When a single arsenic vacancy near the interface of fully strained In0.5Ga0.5As on (001)-oriented InP (0.8 Å into the In0.5Ga0.5As from interface 1, at a site bonded to 1 Ga + 3 In) is calculated with HSE06 hybrid DFT (remark: one site in one model; this method missed its lab check), the isotropic In-115 hyperfine coupling of the atom with the most spin (charge state 0) is 3745.0 MHz.